Computed values

a free-standing (101) slab of polar orthorhombic (Pca21) ZrO2 with 8 cation layers (P ∥ c, NH2⁻(ads) on the P+ face and H⁺(ads) on the P− face, 1 of each per 37 Å² cell) was studied in one-shot HSE06 on r2SCAN+rVV10 orbitals and geometries (remark: this method missed its lab check; sensitive to the arrangement of H; the k-mesh can miss a band edge), where its bulk-referenced IP on the positive side of the polarization equals 7.09 eV and its ionization energy from the bulk VBM at the negative polar surface equals 6.91 eV.
Within HSE06 on r2SCAN+rVV10 geometries, a free-standing (001) film of 6 cation layers cut from polar orthorhombic (Pca21) HfO2 (polar axis c, 1×2 cell, with 1 × (F⁻ added on the positive face and O replaced by F on the negative face) per 52 Å² cell) (remark: this method missed its lab check; the k-mesh can miss a band edge) is found to have a bulk-referenced IP on the positive side of the polarization of 9.11 eV and an ionization energy from the bulk VBM at the negative polar surface of 9.32 eV.
Within one-shot HSE06 on r2SCAN+rVV10 orbitals and geometries, a vacuum-separated Hf0.5Zr0.5O2 (001) slab containing 6 cation layers and constructed from the monoclinic structure (space group P21/c) (alternating Hf/Zr planes, under -1.5% in-plane biaxial strain, no adsorbates) (remark: this method missed its lab check; the k-mesh can miss a band edge) is found to have an IE from the bulk valence band edge (higher-E_vac face) of 8.62 eV and a bulk-referenced ionization potential on the side with the lower vacuum level of 8.50 eV.